{"compound": "ZrSnS3Se", "space_group": "C2/m", "system": "Pb_Sn defect (next to 4 S and 2 Se), substituted fraction x = 1/4", "method": "DFT-LDA", "remark": "doubtful: it includes the strain energy of another functional's geometry", "energy of substitution [eV]": 1.0}
{"compound": "Cu", "space_group": "R-3m", "system": "(0001)-oriented surface, t_film = 12.4 Å", "method": "OFR2", "electronic DOS in a window of about ±0.2 eV centered on the Fermi energy [states/eV per atom]": 0.325}
{"compound": "Ca2InGaN2", "space_group": "P4mm", "system": "Al_Ga defect, substituted fraction x = 1/4", "method": "vdW-DF-C09", "electronic DOS in a window of about ±0.4 eV centered on the Fermi energy [states/eV per atom]": 0.115}
{"compound": "InSb3S6", "space_group": "P21/m", "system": "isolated sheet, layer count 1", "method": "HSE06+D3(BJ)", "ionization potential [eV]": 6.1}
{"compound": "CsNi2F6", "space_group": "I41/amd", "system": "Va_F^× defect, simulation box of 36 atoms", "method": "HSE", "remark": "doubtful: the run may have ended in a false, metastable or unconverged electronic or spin state", "electronic DOS in a window of about ±0.4 eV centered on the Fermi energy [states/eV per atom]": 0.099, "largest atomic spin magnetic moment [μ_B]": 1.611}
{"compound": "In5GaP6", "space_group": "C2", "system": "(100) surface, 18.5 Å film", "method": "HISS", "E_vac − E_CBM [eV]": 3.7}
{"compound": "4H-CdBr2", "system": "isolated sheet, N = 4 layers", "method": "r²SCAN+D3(BJ)", "calculated Eg [eV]": 3.6, "expt.": "bulk CdBr2 (R-3m): band gap 4.47 eV"}
{"compound": "Ti2Pd3", "space_group": "Cmcm", "system": "(110) surface, 17.8 Å film", "method": "r²SCAN", "work function Φ [eV]": 3.9}
{"compound": "HfZrVS6", "system": "In_V defect in a sheet, substituted fraction x = 1/4", "method": "HSE", "remark": "doubtful: this k-mesh is coarse for a metal", "work function Φ [eV]": 7.0}
{"compound": "TiZnGa", "space_group": "P-6m2", "system": "(11-20)-oriented surface, t_film = 12.5 Å", "method": "HSEsol", "work function Φ [eV]": 4.7}
{"compound": "Cs2NaInH6", "space_group": "Fm-3m", "system": "Va_Cs^× defect, simulation box of 40 atoms", "method": "r²SCAN", "remark": "doubtful", "total magnetic moment per cell [μ_B]": 0.246, "largest atomic spin magnetic moment [μ_B]": 0.005}
{"compound": "Ti4InSiC2", "space_group": "P-6m2", "method": "r²SCAN+SOC", "electronic DOS in a window of about ±0.2 eV centered on the Fermi energy [states/eV per atom]": 0.376}
{"compound": "Fe3Al", "space_group": "Fm-3m", "system": "Ag_Fe defect (next to 8 Fe), substituted fraction x = 1/24", "method": "AM05", "electronic DOS in a window of about ±0.4 eV centered on the Fermi energy [states/eV per atom]": 0.996, "spin polarisation near the Fermi level [%]": -42.70, "largest atomic spin magnetic moment [μ_B]": 2.421}
{"compound": "Hf7PdN8", "space_group": "Cm", "system": "two solute atoms far from each other", "method": "PET-OMat-S (machine-learned potential)", "remark": "doubtful: a label or description may not fit the structure that was computed", "defect–defect interaction energy (negative if attractive) [eV]": -0.368}
{"compound": "CsBH4", "space_group": "F-43m", "system": "(0 0 1)-oriented surface, t_film = 10.8 Å", "method": "HSE", "E_vac − E_CBM [eV]": 0.6}
{"compound": "AlN", "space_group": "Fm-3m", "method": "GGA-PBEsol", "bulk elastic modulus [GPa]": 264, "expt.": "bulk modulus 221 GPa (rocksalt)"}
{"compound": "Sn4SeTe3", "space_group": "Cmmm", "system": "Va_Se^× defect, simulation box of 32 atoms", "method": "HSE", "calculated energy gap between occupied and unoccupied states [eV]": 0.105}
{"compound": "Rb2CaCl2I2", "space_group": "I4/mmm", "method": "PET-MAD-S 1.6 (machine-learned potential)", "remark": "without LO-TO splitting", "top zone-centre optical mode [cm^-1]": 281}
{"compound": "Rb2Hg2SnI4", "space_group": "I4/mmm", "system": "(101) surface, 6.3 Å film", "method": "GW (G0W0 from r²SCAN)", "calculated Eg [eV]": 2.7}
{"compound": "HfN", "space_group": "P63/mmc", "system": "(10-10)-oriented surface, t_film = 5.4 Å", "method": "GGA-PBEsol", "specific surface energy [J m-2]": 2.3}
{"compound": "Cs2HfCl4Br2", "space_group": "C2/m", "system": "(1 0 0)-oriented surface, t_film = 12.7 Å", "method": "HSE", "calculated Eg [eV]": 5.1}
{"compound": "L12 CrPt3", "system": "Mg_Cr defect, substituted fraction x = 1/8", "method": "r²SCAN", "electronic DOS in a window of about ±0.4 eV centered on the Fermi energy [states/eV per atom]": 1.078, "spin polarisation near the Fermi level [%]": 45.41, "total magnetic moment per cell [μ_B]": 20.85, "largest atomic spin magnetic moment [μ_B]": 3.175}
{"compound": "CuClI", "space_group": "P-1", "system": "(100) surface, 12.1 Å film", "method": "GGA-PBEsol", "calculated Eg [eV]": 0.0}
{"compound": "Co3Al4", "space_group": "C2/m", "method": "GAM", "electronic DOS in a window of about ±0.4 eV centered on the Fermi energy [states/eV per atom]": 0.736}
{"compound": "BaCaCdSb2", "space_group": "Cmc21", "system": "Ag substituting for Cd, 1 in 6", "method": "HSE", "remark": "doubtful: the k-mesh, or the interpolation on it, may be too coarse", "calculated widest DOS gap near the Fermi level EF [eV]": 0.664}
{"compound": "CdSn3Se4", "space_group": "R-3m", "system": "(10-10)-oriented surface, t_film = 3.6 Å", "method": "r²SCAN", "E_vac − E_CBM [eV]": 4.4}
{"compound": "Ta2Au", "space_group": "P-1", "method": "GGA-PBEsol", "remark": "doubtful: it relaxed to a cell whose proportions differ from the given one's by over 8%", "average volume per atom [Å3/atom]": 17}
{"compound": "SrMgAg2Ga2", "space_group": "P-3m1", "method": "mTASK", "electronic DOS in a window of about ±0.2 eV centered on the Fermi energy [states/eV per atom]": 0.310}
{"compound": "epsilon-GaSe", "system": "Rh_Ga defect (site 1 of 2), substituted fraction x = 1/16", "method": "r²SCAN+D3(BJ)", "remark": "doubtful", "energy of substitution [eV]": 2.1}
{"compound": "Ba3SiO5", "space_group": "P-43m", "method": "TASK", "remark": "doubtful", "hole eff. mass (directional harmonic avg.) [m₀]": 1.066}
{"compound": "AgNi3In", "space_group": "C2/m", "method": "SevenNet-0 (machine-learned potential)", "average volume per atom [Å3/atom]": 14}
{"compound": "Ge7S2Se4Te", "space_group": "Cm", "system": "neutral Te-on-S antisite (site 1 of 2), 42-atom cell", "method": "HSEsol", "calculated widest DOS gap near the Fermi level EF [eV]": 0.372, "calculated energy gap between occupied and unoccupied states [eV]": 0.372}